We ran PBEsol on a (110)-oriented surface of chalcopyrite N2SnZn (8.4 Å film) and found that its surface energy γ is 1.62 J/m^2.
We ran PBEsol on Hf3NbCN2 (Imm2) and found that its density of states N(E) averaged over approximately EF ± 0.2 eV is 0.444 states/eV per atom, its Voigt–Reuss–Hill shear modulus is 122.5 GPa, its E_Hill is 314.4 GPa, its νH is 0.283, its polycrystalline longitudinal sound velocity is 5.753 km/s and its S-wave velocity of the polycrystalline material is 3.164 km/s.
When Hg_Cd in stannite CdCu2GeSe4 (I-42m) (1 in 5) is calculated with r²SCAN+D3(BJ) (remark: doubtful: it includes the strain energy of another functional's geometry), the energy of substitution is 0.93 eV.
We ran rMS-RPBEl on a (010)-oriented surface of Ni8ZnSi2 (nickel zinc silicide) (Immm) (9.3 Å film) (remark: doubtful: it includes the strain energy of another functional's geometry) and found that its surface energy γ is 2.28 J/m^2.
We ran r²SCAN+SOC on a (10-10)-oriented surface of intermetallic Sc2RuAl3 (P6_3/mmc) (4.6 Å film) (remark: doubtful: it includes the strain energy of another functional's geometry) and found that its surface energy γ is 1.49 J/m^2.
When intermetallic ZrRuNiIn (F-43m) is calculated with MACE-MPA-0 (machine-learned potential) (remark: without LO-TO splitting), the maximum zone-center phonon frequency (no LO-TO splitting) is 175 cm-1.
When Va_V^0 in intermetallic ZrV4Mo (F-43m) (24-atom cell) is calculated with HSE06, the density of states N(E) averaged over approximately EF ± 0.4 eV is 0.825 states/eV per atom.
We ran HSE12s on a (010)-oriented surface of intermetallic PdAu2Sn4 (C2/m) (8.3 Å film) (remark: doubtful: it includes the strain energy of another functional's geometry) and found that its surface energy γ is 0.79 J/m^2.
When a (110)-oriented surface of Rb2Te5 (rubidium telluride) (C2/m) (20.2 Å film) is calculated with HSE06, the ionization energy is 3.86 eV.
We ran HSE06 on v_Cd^0 in MgCdZn4S6 (magnesium cadmium zinc sulfide) (R3) (48-atom cell, from the pure elements) (remark: doubtful: it includes the strain energy of another functional's geometry) and found that its energy of formation is 4.95 eV.
We ran PBEsol+D3 on C substituting for N (site 6 of 8) in ZnN6 (C2) (8.33% C) and found that its net spin magnetic moment per cell is 1 μB and its largest atomic spin magnetic moment is 0.241 μB.
We ran PBEsol on Li_i^0 in BaO8P2Sc (P-3m1) (36-atom cell, from the pure elements) and found that its energy of formation is -4.40 eV.
When intermetallic Mg3Pd2Ag3 (P-62m) is calculated with optB88-vdW (remark: doubtful: it includes the strain energy of another functional's geometry), the E_form is -0.32 eV/atom.
When a (110)-oriented surface of Cl2HgO2Pb2 (C2/m) (3.7 Å film) is calculated with SCAN+rVV10, the calculated energy gap is 3.46 eV.
When v_Sc^0 (6-fold site) in GeRhSc2Si (C2/m) (30-atom cell) is calculated with r²SCAN+SOC, the density of states N(E) averaged over approximately EF ± 0.4 eV is 0.485 states/eV per atom.
When intermetallic Fe2Pt5Ni3 (P4/mmm) is calculated with PBEsol, the density of states N(E) averaged over approximately EF ± 0.4 eV is 1.252 states/eV per atom, the electron spin polarization in an energy window around EF is -28.21 % and the largest atomic spin magnetic moment is 2.910 μB.